First-principles data

Crystal, Symmetry, Case, Method, Remark, Result
tetragonal C3Si, P-4m2, biaxially strained by +1% in the (001) plane, HSE06, -, calculated widest band gap in the vicinity of the Fermi level 2.428 eV; calculated E_gap (HOMO-LUMO) 2.428 eV
hexagonal HfWN2(11-20) slab, P-6m2, 4.4 Å slab, vdW-DF-cx, doubtful: it includes the strain energy of another functional's geometry, specific surface energy 3.13 J/m2